Calculated properties

Formula & Space group & Theory & Crystal density [g/cm³] & Average nearest-neighbor distance [angstrom] & Lattice parameter along the a axis [angstrom] & c lattice constant [angstrom] & Average nearest-neighbor distance at the 4-coordinate Bi site [angstrom] \\
\hline
Al$_{2}$AsBi & P3m1, trigonal & GGA-PBE & 4.995 & 2.569 & 4.282 & 7.076 & 2.715 \\